First-principles data

In the lab, CdCl2 (R-3m) shows a density of 4.047 g/cm³ (298 K, specific gravity).
Task: estimate the PBE+D3(BJ) result for the cadmium chloride CdCl<sub>2</sub> (P-3m1, No. 164).
Answer: density 4.074 g/cm³, mean distance to the nearest neighbour 2.655 Å, lattice constant a 3.856 Å, lattice constant c 5.801 Å and shortest distance from Cd to another atom 2.655 Å

Q: What does PBE give for the magnesium zinc oxide MgZn<sub>5</sub>O<sub>6</sub> (P3m1, No. 156)?
A: The density is 5.003 g/cm³, the mean distance to the nearest neighbour is 2.000 Å, the lattice constant a is 3.291 Å, the lattice constant c is 15.83 Å and the mean distance from the Mg site to its 4 nearest neighbours is 1.988 Å.

Task: estimate the PBE result for the bismuth titanium oxide BiTiO<sub>3</sub> (R3m, No. 160).
Answer: density 7.819 g/cm³, mean distance to the nearest neighbour 2.045 Å, lattice constant a 5.663 Å, lattice constant c 6.994 Å and mean distance from the Ti site to its 6 nearest neighbours 2.014 Å

Experimentally, CoPt (P4/mmm) has a density of 15.7 g/cm³ (permanent-magnet alloy, 76.7 wt% Pt).
Task: estimate the PBEsol result for L11 CoPt (R-3m) (spins alternating (11-20) planes).
Answer: density 16.25 g/cm³ and mean distance to the nearest neighbour 2.607 Å